Compound	Case	Theory	Remark	⁷¹Ga quadrupolar coupling constant C_Q [MHz]	Asymmetry parameter of the nuclear quadrupole interaction
amorphous InGaZnO4 of low density (5.24 g/cm³)	Ga atom (bonded to 4 O at 1.82 to 1.95 Å), defect-free, quenched sample 3	r²SCAN	such values missed their lab check; a learned potential made the glass; the sign means little, as η is near 1	-18.3	0.99